monoclinic La3Mn2As2F7 (No. 12) by r2SCAN+U => density 4.67 g/cm³, energy above competing phases -9 meV/atom
orthorhombic K7Ni4S2Cl6 (No. 65) by r²SCAN (remark: the magnetic order is undecided) => net moment 0.1 μB/atom
PdSbTe (P213) by GGA-PBE => energy of formation -0.4 eV/atom
orthorhombic Y2PtSn (No. 38) by a learned potential, on a structure that the potential relaxed and DFT didn't => volume by a learned potential, on a structure that it relaxed and DFT didn't 24.12 Å³ per atom, formation energy by a learned potential, on a structure that it relaxed and DFT didn't -1.039 eV per atom, energy above rivals by a learned potential, on a structure that it relaxed and DFT didn't 55 meV per atom
orthorhombic Cd3AsAt3 (No. 25) by r2SCAN+rVV10 => volume 38 Å³/atom
cryolite-type sodium hexafluoroferrate by GGA-PBE => net moment 0.0 μB/atom
CeBeSi (P63/mmc) by GGA-PBE => net moment 0.0 μB/atom
orthorhombic scandium chromite (No. 62) by r2SCAN+U => calculated band gap 2.9 eV
rhombohedral Eu2PCl (No. 166) by r2SCAN+rVV10 => energy of formation -2.0 eV/atom
rhombohedral MnFe4 (No. 166) by r²SCAN => largest atomic moment 3.42 μB, magnetisation 2.74 T, size of the spin polarisation at Fermi level 63 %, lead of parallel spins over the best other order 42 meV per magnetic atom
rhombohedral MnFe2TcO6 (No. 146) by r2SCAN+U => net moment 1.8 μB/atom
hexagonal boron nitride (No. 194) by GGA-PBE => density 1.76 g/cm³, energy above competing phases -1139 meV/atom, cohesive energy 7.02 eV/atom; vs lab value: BN (cubic, F-43m): density = 3.49 g/cm³ (polycrystal, compact pressed at 2440 C, no residual graphitic BN, water immersion); BN (phase not stated): cohesive energy = 6.68 eV per atom (tetrahedrally bonded form)